Calculated properties

DFT (r2SCAN) run on AuAlSn in P4/nmm, no. 129 finished: width of the energy range where the principal components of Re ε differ in sign = 0.00 eV, average interband ε₂ between 800 and 2500 nm = 40
DFT (r2SCAN) run on Ni3Cu in R-3m, no. 166 finished: free-carrier plasma energy without interband screening = 6.14 eV, smallest principal Drude plasma energy ħω_p = 5.96 eV, plasmonic figure of merit −ε′/ε″ at 633 nm = 0.77, solar absorptance αs (opaque) = 29 %, light transmittance τv of a 10 nm layer = 28 %, width of the energy range where the principal components of Re ε differ in sign = 0.00 eV
r2SCAN+rVV10 run on Sc6BiSb2Te3 in C2/m, no. 12 finished: CIE L* = 66, CIELAB red-green coordinate a* = -1, yellowness (b*) = -1, metric chroma C*ab = 1
r2SCAN+rVV10 run on CaLa3Se4 in Pm-3m finished: CIE L* = 49, CIELAB red-green coordinate a* = -2, yellowness (b*) = 22, metric chroma C*ab = 22
r2SCAN+rVV10 run on K2TlInTe4 in I-42m finished: occupied In 5s band center relative to the valence band maximum = -5.41 eV, In 5p orbital occupancy per atom = 1.7, Te 5s orbital occupancy per atom = 1.8, occupied Te 5s band center relative to the valence band maximum = -10.22 eV, Te 5p orbital occupancy per atom = 4.6, occupied Te 5p band center relative to the valence band maximum = -1.50 eV
DFT (r2SCAN) run on Sr2PdIn3 in Cm, no. 8 finished: distance between the nearest palladium and indium atoms = 2.78 Å, distance between the nearest strontium and indium atoms = 3.32 Å, distance between the nearest strontium and palladium atoms = 3.32 Å
r2SCAN+rVV10 run on Pt3RhTe8 in C2/m, no. 12 finished: average partial charge on platinum by Bader partitioning = -0.45 e, average partial charge on rhodium by Bader partitioning = -0.20 e, average partial charge on tellurium by Bader partitioning = 0.19 e
r2SCAN+rVV10 run on CuHg2GaTe4 in I-4, no. 82 finished: electric field gradient (EFG) Vzz at copper nuclei = -0.47 ×10²¹ V/m², EFG asymmetry parameter η at the Cu site = 0.00, size of the Cu NMR quadrupolar coupling CQ = 2.51 MHz, highest ν_NQR(Cu) = 1.25 MHz, electric field gradient (EFG) Vzz at gallium nuclei = -0.52 ×10²¹ V/m², EFG asymmetry parameter η at the Ga site = 0.00
DFT (r2SCAN) run on TiCu2Au2 in C2/m finished: electric field gradient (EFG) Vzz at titanium nuclei = 2.80 ×10²¹ V/m², EFG asymmetry parameter η at the Ti site = 0.76, size of the Ti NMR quadrupolar coupling CQ = 16.7 MHz, highest ν_NQR(Ti) = 3.36 MHz, electric field gradient (EFG) Vzz at copper nuclei = -2.24 ×10²¹ V/m², EFG asymmetry parameter η at the Cu site = 0.47
DFT (r2SCAN) run on SrZn2Al4 in Cmmm, no. 65 finished: G = 31.1 GPa, Young's modulus E = 80.8 GPa, Poisson ratio (ν) = 0.30, mass density = 4.04 g/cc, bulk modulus −V(∂P/∂V) = 66.2 GPa, AU = 1.5
r2SCAN+rVV10 run on Ca4Sb2O in P21/m finished: mean Ca Bader volume = 15.7 Å^3, mean Sb Bader volume = 57.0 Å^3, mean O Bader volume = 16.4 Å^3
DFT (r2SCAN) run on La2Cu4AgGa3 in P-4m2, no. 115 finished: cell volume per atom = 19 Å³/atom